DFT results

1. wurtzite ZnO in P63mc, Ag on Zn's site next to In on Zn's site, charge 0: r2SCAN QTAIM charge of a single Zn atom 4.0 Å away from the defect centre 1.28 e, average Bader charge of 3 Zn atoms 4.2 Å from the defect center 1.27 e, average Bader charge of 2 Zn atoms 4.6 Å from the defect center 1.27 e, QTAIM charge of a single O atom 4.6 Å away from the defect centre -1.28 e
2. Zn at an Zr site in a-Ru$_{50}$Zr$_{50}$, averaged over sites: r2SCAN (remark: a learned potential made the glass) Bader charge of Zn -0.02 e, Bader atomic volume of Zn 14.9 Å³, local magnetic moment of Zn 0 μ_B, d$_{NN}$ of Zn 2.66 angstrom
3. titanium diboride in P6/mmm, Zn interstitial migration: r2SCAN Bader charge of Zn in the lowest-energy configuration -0.34 e, local magnetic moment on Zn in the most stable configuration 0 μ_B, defect relaxation volume in the ground state 19.1 Å³, d$_{min}$(Zn-B) in the lowest-energy configuration 1.92 angstrom, d$_{min}$(Zn-Ti) in the lowest-energy configuration 2.43 angstrom
4. tungsten monocarbide in P-6m2, Zn interstitial migration: r2SCAN Bader charge of Zn in the lowest-energy configuration 0.06 e, local magnetic moment on Zn in the most stable configuration 0 μ_B, defect relaxation volume in the ground state 14.4 Å³, d$_{min}$(Zn-C) in the lowest-energy configuration 1.86 angstrom, d$_{min}$(Zn-W) in the lowest-energy configuration 2.34 angstrom